compound & system & functional & remark & electric field in the film perpendicular to the interfaces (positive in the polarisation direction) [MV/cm] \\
\hline
Mo(110)/w-Al$_{0.67}$Sc$_{0.33}$N(0001)/Mo(110) capacitor in short circuit & 8 cation planes thick, ordered alloy with zigzag chains of the rarer cation, bcc Mo strained to fit the film, abrupt single-domain model, with Al in place of all the outermost cations at its top interface, polarized away from the top interface & r²SCAN+rVV10 & not checked against measurements & 2.7 \\
a shorted capacitor of wurtzite Al0.86B0.14N (0001) between N-ended TiN(111) electrodes & 8 cation planes thick, ordered alloy with zigzag chains of the rarer cation, rock-salt TiN strained to fit the film, single domain & PBEsol on r²SCAN+rVV10 geometries & not checked against measurements; an electrode reconstructed; an interface reacted & -0.2 \\